At the PET-OMat-S (machine-learned potential) level, Ti2WAl9 in P4/mmm shows a GH of 50.48 GPa, an E_Hill of 131.1 GPa, a single-crystal elastic constant C11 of 143.8 GPa, a single-crystal elastic constant C12 of 93.50 GPa, a single-crystal elastic constant C13 of 86.06 GPa and a single-crystal elastic constant C33 of 157.9 GPa.